According to r2SCAN with spin-orbit coupling, by independent particles and with the shift to HSE06's gap, CsLuSn2O6 [Cmcm] (gap: HSE06, wavelength: 589, thickness: 500) has a spread of the onset of absorption between polarisations with spin-orbit coupling of 0.01 eV, an absorption coefficient at 589 nm with spin-orbit coupling of 0.00 per μm, an electronic permittivity by independent particles with spin-orbit coupling of 2.93 and a Abbe number with spin-orbit coupling of 37.8.
At the r2SCAN with spin-orbit coupling, by independent particles and with the shift to HSE06's gap level, cesium dibromochloride (CsBr₂Cl) [Pmc2₁] (gap: HSE06, wavelength: 589, thickness: 500) shows a spread of the onset of absorption between polarisations with spin-orbit coupling of 3.90 eV, an absorption coefficient at 589 nm with spin-orbit coupling of 0.00 per μm, an electronic permittivity by independent particles with spin-orbit coupling of 4.15 and a Abbe number with spin-orbit coupling of 6.9.
According to r2SCAN with spin-orbit coupling, by independent particles and with the shift to HSE06's gap, Ac₂CaHfS₆ [P2₁/c] (gap: HSE06, wavelength: 589, thickness: 500) has a spread of the onset of absorption between polarisations with spin-orbit coupling of 0.20 eV, an absorption coefficient at 589 nm with spin-orbit coupling of 0.00 per μm, a limiting solar efficiency of a film 500 nm thick with spin-orbit coupling of 2.6 %, an electronic permittivity by independent particles with spin-orbit coupling of 5.89 and a Abbe number with spin-orbit coupling of 12.9.
At the r2SCAN with spin-orbit coupling, by independent particles and with the shift to G0W0's gap level, guanajuatite (bismuth selenide) (gap: G0W0, wavelength: 589, thickness: 500) shows a spread of the onset of absorption between polarisations with spin-orbit coupling of 0.15 eV, an absorption coefficient at 589 nm with spin-orbit coupling of 43.95 per μm, a limiting solar efficiency of a film 500 nm thick with spin-orbit coupling of 31.4 % and an electronic permittivity by independent particles with spin-orbit coupling of 17.36.